* gas-phase reaction Sc(OtBu)3 + H2O → Sc(OH)(OtBu)2 + tBuOH: transition-state theory on ωB97M-V//PBE0-D3(BJ) (remark: not checked against measurements; the saddle lies below the separated products; the reactants first form a complex; the barrier from the reactants' complex may be much higher; at the collision or kT/h limit) log10 of the reaction frequency per molecule (s⁻¹) in 100 Pa of co-reactant at 200 °C 7.0
* cubic AlMo₃ [Pm3̄n, cubic], randomly distributed Al vacancies, 6.2 per 100 lattice sites, or 25% of the Al sites: GGA-PBEsol r.m.s. atomic displacement √⟨u²⟩ relative to the lattice sites 0.06 angstrom, largest principal strain against the perfect crystal at equal volume (in any cell, uncertain by up to 2 points) 0.2 %
* a-In–Ga–Zn–O with cation ratio In:Ga:Zn = 4:2:3, H atom (of a hydroxyl; nearest O at 0.983 and 1.88 Å; its O has In at 2.14 Å (which has 6 O), In at 2.20 Å (6 O)) at interstitial H (charge -1; as a hydroxyl; nearest metals Zn at 2.5 Å, In at 2.5 Å, In at 2.5 Å, In at 2.7 Å and Zn at 2.9 Å): r²SCAN (remark: such values missed their lab check, which had only other elements; a learned potential made the glass; it may ionize in a larger cell; metals trap two of the electrons, and in HSE06 such forms are almost never as stable as charge +1) ²H QCC (C_Q) 0.237 MHz, quadrupolar asymmetry parameter ηQ 0.07
* atomic Ti overlayer on Si-terminated TiSi₂(111), Strukturbericht type C54, 1.36 nm² cell: RPBE//rev-vdW-DF2 (remark: not checked against measurements; lies above a mixture of thinner and denser layers in rev-vdW-DF2; the program warned about an electronic state) mean formation energy per adsorbate under Ti-rich conditions (μ_Ti of the bulk solid) at 4.4 nm⁻² -0.15 eV
* amorphous Al2O3 with 7.2 OH per nm², reaction [C4H12NSi]* + Ru(tmm)(CO)3 → [C4H12NSi]Ru(tmm)(CO)2* + CO (Ru(tmm)(CO)3 = tricarbonyl(trimethylenemethane)ruthenium) at a full inhibitor layer of bis(dimethylamino)dimethylsilane (bound by SiMe2(NMe2)2 + H* → SiC4H12N* + C2H7N; 1.8 per nm²), 1.11 nm² cell: HSE06-D3(BJ)//r2SCAN+rVV10 (remark: not checked against measurements; an unconfirmed saddle; one patch of a glass that a learned potential made; the slab has a lower form) energy of the transition state with respect to the separated reactants 1.57 eV, activation barrier relative to the adsorbed state 2.14 eV
* gas-phase dissociative ionization e⁻ + Ge(vinyl) → Ge⁺ + C2H3 + 2 e⁻: B2GP-PLYP-D3(BJ)//ωB97X-D3(BJ) (remark: not checked against measurements) thermochemical threshold at 0 K 10.78 eV
* cubic CoSi₂ (cobalt disilicide) [Fm3̄m, cubic], free-standing (111) slab, 2.45 nm thick,, 24 atomic layers, both faces Si-terminated and cut 0.77 Å above the next Co layer: r²SCAN (remark: not checked against measurements) energy per atom relative to the bulk crystal at 0 K 0.108 eV per atom, excess energy per unit nominal surface area at 0 K 1.70 J/m2
* a-In–Ga–Zn–O with cation ratio In:Ga:Zn = 1:3:6, O atom (bonded to 1 In and 2 Zn; 2.76 Å from the defect) at interstitial H (charge +1; as a hydroxyl; nearest metals Ga at 2.3 Å, Zn at 2.5 Å, In at 2.6 Å, In at 2.9 Å and Ga at 2.9 Å): LAK on r2SCAN geometries (remark: such values missed their lab check; a learned potential made the glass) electric quadrupole coupling constant C_Q of the O-17 nucleus 5.32 MHz
* cubic Ga₁₂Lu₄Ni [Im3̄m, cubic], r2SCAN structure: r2SCAN with spin–orbit coupling ρ₀λ figure of merit in the constant-mean-free-path approximation 34.1 ×10⁻¹⁶ Ω m²
* a-HfO₂ surface prepared with 6.7 OH per nm² and then dosed to an uptake of 6.7 HF per nm², 1.20 nm² cell: RPBE//r2SCAN+rVV10 (remark: a rebuilt layer, which a real surface needn't reach; one patch of a glass that a learned potential made) vacuum potential energy step change from the unmodified surface, relative to the deep-slab potential 0.82 eV
* dissociation of AlOCl into AlCl and O in the gas phase: ωB97M-V//ωB97X-D3(BJ) (remark: not checked against measurements) bond dissociation energy (BDE) at 0 K 4.17 eV
* phosphorus–platinum neutral-atom pair in isolation, lowest electronic state found, spin-unrestricted: scalar-relativistic r2SCAN net number of unpaired spins at a separation of 0.6 Å 1, net number of unpaired spins at a separation of 0.7 Å 1, net number of unpaired spins at a separation of 0.8 Å 1, net number of unpaired spins at a separation of 0.9 Å 3, net number of unpaired spins at a separation of 1 Å 3, net number of unpaired spins at a separation of 1.1 Å 3
* surface-bound IrO(MeNC(Me)NMe) on Ir(111), Me-amd: N,N'-dimethylacetamidinate: RPBE//rev-vdW-DF2 (remark: the same calculation in rev-vdW-DF2 missed its lab check) formation energy with Ir(s), CH₄(g), NH₃(g), H₂O(g) and H₂(g) as reference species 6.82 eV
* aqueous half-reaction [Cr(OH)3(H2O)3] + H⁺ + e⁻ ⇌ [Cr(OH)2(H2O)3] + H2O: ωB97M-V/C-PCM//B3LYP-D4 with no outer waters (remark: the same calculation in ωB97M-V/SMD missed its lab check) standard half-cell reduction potential versus SHE -0.31 V
* SiH₃N(C(CH₃)(NCH₃))(CH₃)* → SiH₂N(C(CH₃)(NCH₃))(CH₃)* + H* on the Ru(0001) surface: r2SCAN+rVV10//rev-vdW-DF2 (remark: the same calculation in rev-vdW-DF2 missed its lab check; it probably has a faster way to split; no saddle, as the path falls straight to the products; a reactant or product has no intact minimum) highest energy on the proposed pathway, relative to the vapor-phase reactant -4.00 eV
* adsorbed Ta(CH₃)Br₄ + adsorbed H → adsorbed TaBr₄ + adsorbed CH₄ on Al-terminated Al₃Ta(110): harmonic transition-state theory on RPBE//rev-vdW-DF2 (remark: a lower minimum lies just before the saddle) log10 k_fwd (s⁻¹ per site, unit coverages) at 200 °C 6.6, log10 k_fwd (s⁻¹ per site, unit coverages) at 300 °C 7.7, log10 k_fwd (s⁻¹ per site, unit coverages) at 400 °C 8.4
* AlH(CH₃)₂Cl* + Rh(CO)₂* → Al(CH₃)₂Cl* + RhH(CO)₂* step on the (110) surface of RhAl with mixed Al/Rh termination: harmonic transition-state theory on RPBE//rev-vdW-DF2 (remark: the saddle has no imaginary mode on a rigid slab; the barrier may be far too high, as the path may not begin at the reactant's lowest pose) 300 °C reverse rate constant per site at unit coverages, log10(k/s⁻¹) 7.1
* gas-phase reaction In(nPr)Cl2 → InHCl2 + propene: CCSD(T)//PBE0-D3(BJ) (remark: not checked against measurements) enthalpy change of the reaction at 298 K 108.6 kJ mol⁻¹
* CH₃CH₂C(O)CCCHCHCH* + O* → CH₃CH₂C(O)CCCHCHC* + OH* step on the (321) surface of Mo: rev-vdW-DF2 (remark: this method missed its lab check) barrier height from the separately adsorbed reactants 1.39 eV
* Cl-terminated Si(001)-(2×1) with one subsurface C atom directly below the reaction site, reaction SiH4(g) + Cl* → H* + SiH3Cl(g) (exchange with a surface group; the two bonds swap partners) at a surface Si atom, 2.36 nm² cell: transition-state theory on ωB97M-V//r2SCAN+rVV10 with a CCSD(T) cluster correction (remark: not checked against measurements) log10 of the reaction rate per free site in s⁻¹ from the gas at 1 Torr and 400 °C -9.1, log10 of the reaction rate per free site in s⁻¹ from the gas at 1 Torr and 600 °C -6.4, log10 of the reaction rate per free site in s⁻¹ from the gas at 1 Torr and 800 °C -4.6, log10 of the reaction rate per free site in s⁻¹ from the gas at 1 Torr and 1000 °C -3.4
* gaseous W(SiMe3)F5, name: pentafluoro(trimethylsilyl)tungsten: ωB97M-V without VV10//ωB97X-D3(BJ) (remark: not checked against measurements) mean static electronic polarisability 16.6 Å^3
* clean Cu(111), reaction [C6H3N3]H* + RuO4 → [C6H3N3]ORuO2(OH)* at a full inhibitor layer of benzotriazole (bound by benzotriazole → C6H4N3* + ½ H2; 4.7 per nm²), 1.48 nm² cell, gas at 10 Pa: transition-state theory on rev-vdW-DF2//r2SCAN+rVV10 (remark: not checked against measurements; from a constrained structure, not a true saddle; the adsorbed precursor is ionized, so this holds only at about one per cell; with estimated vibrations) Arrhenius activation energy referenced to the adsorbed state at 250 °C 0.74 eV, log k (base 10, k in s⁻¹) for the surface reaction from the adsorbed state at 250 °C 5.1
* amorphous InGaZnO4 (cooled at 270 K/ps), In atom (neighbours O at 2.07, 2.11, 2.22 and 2.36 Å; nearest metal Zn at 2.91 Å; 1.77 Å from the defect) with the most spin in its sphere at an O vacancy (charge +1; the missing O was bonded to 1 In and 3 Zn; nearest metals In at 1.8 Å, Zn at 2.2 Å, Zn at 2.4 Å, Zn at 2.5 Å and Ga at 3.5 Å): r²SCAN (remark: not checked against measurements; a learned potential made the glass; it may ionize in a larger cell; this method's Ga and In couplings were 30 to 70% too small in two measured radicals; the isotropic part lacks core polarization; this form is never the stable one in HSE06) ¹¹⁵In isotropic hyperfine coupling constant 3331 MHz, ¹¹⁵In A-tensor principal value (smallest by absolute value) 3256 MHz, ¹¹⁵In hyperfine coupling tensor principal component (intermediate in magnitude) 3260 MHz, strongest principal hyperfine coupling to the indium-115 nucleus 3476 MHz
* Σ11 (332)[1-10] symmetric tilt grain boundary in rock-salt TaC: r²SCAN (remark: not checked against measurements; a lower structure may exist) W_sep (work of separation) 5.21 J/m2
* aqueous-phase complexation of [SbF₄(H₂O)]⁻ with F⁻ yielding [SbF₅]²⁻ and H₂O: ωB97M-V/SMD//B3LYP-D4 with 12 explicit outer waters plus a DLPNO-CCSD(T) correction found without them (remark: the same calculation in ωB97M-V/SMD missed its lab check; the method's mean absolute error on like measurements is 2.3 log units) log10 of the association constant at 25 °C -3.5
* the transition state of the gas-phase protolysis SiF4 + HCl → SiClF3 + HF, singlet path: ωB97X-D3(BJ) breaking Si–F bond length 1.78 angstrom, Si-F Mayer bond order (breaking bond) 0.76, breaking H–Cl bond length 1.46 angstrom, H-Cl Mayer bond order (breaking bond) 0.60, d(Si–Cl) of the forming bond 2.32 angstrom, BO_Mayer(Si–Cl) of the forming bond 0.70
* gas-phase dissociative electron attachment e⁻ + Htriaz → CH3CHNNNHCH(CH3)2⁻ + CH3, parent molecule: 1,3-diisopropyltriazene: B2GP-PLYP-D3(BJ)//ωB97X-D3(BJ) (remark: not checked against measurements) thermochemical threshold at 0 K 2.24 eV
* 2H-WSe₂ (space group P63/mmc) with As replacing 2.08% of the Se atoms (6.7×10²⁰ cm⁻³), bulk layered crystal, periodic array of neutral dopants, at the undoped r2SCAN+rVV10 lattice, no spin-orbit coupling: r2SCAN on r2SCAN+rVV10 geometries (remark: not checked against measurements) E_VBM − EF (pristine host, rigid bands, equal hole concentration) 0.294 eV, rigid-band density of states at the Fermi level of the undoped host at the same hole concentration 5.3e+21 per eV per cm³
* the gas-phase reaction MoCl5(OtBu) → MoCl5 + OtBu: PBE0-D3(BJ) (remark: not checked against measurements) BDE at 298 K 190.0 kJ mol⁻¹, entropy change of the reaction at 298 K and 1 bar 185 J/(mol K)
* tetragonal PPt₅Zn [P4/mmm, tetragonal], r2SCAN structure: r2SCAN with spin–orbit coupling + Boltzmann transport with a constant relaxation time (remark: the same calculation in r2SCAN missed its lab check on Hall coefficients for a constant mean free path) ordinary RH (B ∥ a, B → 0, 295 K) 5.74 ×10⁻¹⁰ m³/C, low-field ordinary Hall coefficient RH at 295 K for B ∥ c 1.26 ×10⁻¹⁰ m³/C, directional mean of the ordinary Hall coefficient for ωcτ ≪ 1 at 295 K (RH < 0 for electrons) 4.25 ×10⁻¹⁰ m³/C
* gas-phase dissociation TiCp(OMe)2 → TiCp(OMe) + OCH3: ωB97M-V//ωB97X-D3(BJ) (remark: not checked against measurements) bond dissociation energy (BDE) at 0 K 4.33 eV
* monoclinic (P21/c) Hf₀.₅Zr₀.₅O₂ where Nb occupies 6.25% of the cation sites and N occupies 3.12% of the anion sites, stress-free, one quasi-random Hf15Zr15Nb2O62N2 cell: DFT-LDA (remark: not checked against measurements) shortest cell edge in the pseudocubic setting 5.063 angstrom, middle pseudocubic lattice parameter 5.146 angstrom, longest edge of the pseudocubic cell 5.236 angstrom